(11$\bar{2}$0)-oriented Co$_3$AgCu$_2$ surface in P3m1, No. 156, d$_{slab}$ = 7.7 Å / HSE06 / calculated E$_{gap}$ 0.0 eV
(100)-oriented RuRh$_3$ surface in I4/mmm, No. 139, d$_{slab}$ = 5.7 Å / HSE06 (remark: doubtful: it includes the strain energy of another functional's geometry) / surface energy 2.9 J/m²